{"compound": "VNbO4", "space_group": "Pbcn, #60", "system": "(010) surface, 5.7-Å-thick slab", "method": "r²SCAN", "ionization energy [eV]": 4.74}
{"compound": "MgCdZnSe3", "space_group": "P3m1, #156", "system": "(11-20) surface, 6.2-Å-thick slab", "method": "HISS", "ionization energy [eV]": 6.64}
{"compound": "BaBiS2F", "space_group": "P4/nmm", "system": "(100) surface, 10.3 Å film", "method": "LDA", "ionization energy [eV]": 4.52}
{"compound": "zirconia", "space_group": "C2/m, #12", "system": "(110) surface, 9.0-Å-thick slab", "method": "HSE06", "ionization energy [eV]": 8.06}
{"compound": "CaCu2S2", "space_group": "P-3m1", "system": "(11-20) surface, 11.5 Å film", "method": "HSE06", "ionization energy [eV]": 4.63}
{"compound": "rhombohedral BaBiO3", "space_group": "R-3", "system": "(10-10) surface, 3.6 Å film", "method": "PBEsol", "ionization energy [eV]": 5.05}
{"compound": "Cd2Zn3S5", "space_group": "Cm", "system": "(010) surface, 5.8 Å film", "method": "r²SCAN", "ionization energy [eV]": 6.18}
{"compound": "Cd3STe2", "space_group": "Imm2", "system": "(010) surface, 13.3 Å film", "method": "r²SCAN", "ionization energy [eV]": 5.61}